gas-phase reaction ReCl2 → ReCl + Cl | PBE0-D3(BJ) | reactant Re-Cl distance to the leaving group: 2.277 angstrom | total Wiberg-Mayer bond order to the leaving ligand: 0.78 | inverse compliance constant of the breaking bond: 254 N/m | q_Bader(leaving ligand) in the reactant: -0.58 e | electronic bond dissociation energy without fragment relaxation: 488 kJ/mol